DFT results

r2SCAN predicts that HgSnZnMgTe4 (C2) (remark: doubtful: it includes the strain energy of another functional's geometry) has an enthalpy of mixing ΔH_mix from the I-42m end members MgZnHg2Te4 and MgZnSn2Te4 of 12.17 meV per atom. HSE06 gives HgSn3Zn2Mg2Te8 (C2) (remark: doubtful: it includes the strain energy of another functional's geometry) an enthalpy of mixing ΔH_mix from the I-42m end members MgZnHg2Te4 and MgZnSn2Te4 of 9.735 meV per atom.